First-principles data

We ran DFT-r2SCAN on La2Rh5B4 (Fmmm) and found that its reflectance (450 nm) is 44 %, its reflectance (550 nm) is 51 %, its reflectance (633 nm) is 52 % and its reflectance (650 nm) is 52 %.
When Sc2Ru5GaSi2 (P4/mbm, no. 127) is calculated with DFT-r2SCAN, the colour CIELAB (L*) is 73, the colour CIELAB (a*) is 0.00, the colour CIELAB (b*) is -2 and the colour CIELAB (C*) is 2.
We ran DFT-r2SCAN on BaNb2F12 (P1, no. 1) and found that its energy of formation is -3.56 eV per atom.
We ran DFT-r2SCAN on BaCuCrSe3 (P21/m) and found that its shear modulus is 29.0 GPa, its Young's modulus is 73.4 GPa, its Poisson ratio is 0.27, its density is 5.80 g/cm³, its hydrostatic bulk modulus is 50.2 GPa and its universal anisotropy index is 1.4.
When CoGa (P2_1, no. 4) is calculated with DFT-r2SCAN, the largest spin moment within a sphere is 1.29 μB and the best other order less best altermagnet is -43 meV per magnetic atom.
When Sb2OS2 (C2/m) is calculated with DFT-HSE06, the theoretical least direct gap is 1.92 eV, the theoretical band gap with spin-orbit coupling is 1.83 eV and the theoretical least direct gap with spin-orbit coupling is 1.87 eV.
We ran DFT-r2SCAN on TiNb2C3 (C2/m) and found that its reflectance (450 nm) is 37 %, its reflectance (550 nm) is 34 %, its reflectance (633 nm) is 38 % and its reflectance (650 nm) is 38 %.
We ran DFT-r2SCAN on RhAuZn6 (Fmmm) and found that its volume is 14.3 Å³ per atom.
We ran r2SCAN+rVV10 on Pd5TeSe12 (C2/m, no. 12) and found that its states at the Fermi level is 0.16 per eV per atom.
We ran r2SCAN+rVV10 on Cs5PaS5 (C2, no. 5) and found that its mean Bader basin volume (Cs) is 39.2 Å³, its mean Bader basin volume (Pa) is 21.1 Å³ and its mean Bader basin volume (S) is 37.2 Å³.
We ran r2SCAN+U+rVV10 on C4H6NiO6 (P2_1/c, no. 14) and found that its electrons per atom (filled shells, O 2p) is 4.7 and its band centre from the valence band top (filled shells, O 2p) is -3.74 eV.
When ordered AgIn0.5Ga0.5 (R-3m, no. 166) is calculated with DFT-r2SCAN, the unscreened plasma energy of free electrons is 9.06 eV, the least unscreened plasma energy over polarisations is 7.61 eV, the lowest plasmon is 10.11 eV, the plasmonic quality −ε1/ε2 at 633 nm is 1.6, the sunlight absorbed by an opaque piece is 16 % and the daylight through a 10 nm film is 24 %.
When MgI2·H2O (Pnma, no. 62) is calculated with r2SCAN+rVV10, the mean Bader charge (Mg) is 1.71 e, the mean Bader charge (O) is -1.32 e, the mean Bader charge (H) is 0.61 e and the mean Bader charge (I) is -0.81 e.
We ran DFT-r2SCAN on Pt5ZnP (P4/mmm, no. 123) and found that its states at the Fermi level is 0.40 per eV per atom.
When Ti8Al3 (C2/m, no. 12) is calculated with DFT-r2SCAN, the log moment slope with log volume is 3.89 and the hydrostatic bulk modulus is 110 GPa.
When BaMg5Ag2 (Immm, no. 71) is calculated with DFT-r2SCAN, the absorption of a small sphere in water (400 to 700 nm) is 23 μm²/μm³ and the absorption of a small sphere in water (700 to 1350 nm) is 3.6 μm²/μm³.